Q: What does GGA-PBEsol give for B3AlNP3 (space group Amm2) (remark: without LO-TO splitting)?
A: The maximum zone-center phonon frequency (no LO-TO splitting) is 800 1/cm.

Q: What does PET-MAD-S 1.6 (machine-learned potential) give for GaAl3P2Sb2 (space group Amm2) (remark: without LO-TO splitting)?
A: The maximum zone-center phonon frequency (no LO-TO splitting) is 384 1/cm.

Q: What does WC give for BaTeH6 (space group C2, no. 5) (remark: without LO-TO splitting)?
A: The maximum zone-center phonon frequency (no LO-TO splitting) is 1633 1/cm.

Task: estimate the PET-OMAD-S (machine-learned potential) result for LaAuGa6 (space group P4/mmm) (remark: without LO-TO splitting).
Answer: maximum zone-center phonon frequency (no LO-TO splitting) 248 1/cm